Calculated properties

Sr<sub>3</sub>BaSi<sub>4</sub>N<sub>8</sub> (space group Cm) by revPBE+D3(BJ) (remark: doubtful) → electron effective mass 0.45 mₑ
In5AlP5As (space group P3m1) by r²SCAN → electron effective mass 0.08 mₑ
GaAl<sub>3</sub>P<sub>4</sub> (space group P-43m), +1.6% equibiaxial strain in (111), other strain components zero by GGA-PBEsol (remark: doubtful) → electron effective mass 0.18 mₑ
HfP<sub>2</sub>S<sub>6</sub> (space group Fdd2), -0.5% (001) biaxial strain by r²SCAN (remark: doubtful) → electron effective mass 1.89 mₑ
AlSb (space group F-43m), -4.5% biaxial strain in the (001) plane by GGA-PBE → electron effective mass 0.31 mₑ [observed: unstrained AlSb (F-43m): electron mass 0.3 m_e (approximate)]
ScLaB<sub>2</sub>Se<sub>6</sub> (space group R-3) by SCAN → electron effective mass 1.05 mₑ
Cu<sub>2</sub>CsI<sub>3</sub> (space group Cmcm), +1.5% (010) biaxial strain by GGA-PBE → electron effective mass 0.27 mₑ
cesium auride (space group Pm-3m), uniaxial strain ∥ [111]: -2.25%, transverse dimensions constant by DFT-LDA → electron effective mass 0.18 mₑ